Calculated properties

| crystal | case | theory | d(W–N), mean over bonds between added atoms and substrate [Å] |
|---|---|---|---|
| bcc W(110) with 7.9 × 10¹⁴ atoms/cm² of randomly deposited N after a post-deposition anneal | averaged over 2 configurations, surface cell area 114 Å² | r²SCAN | 2.01 |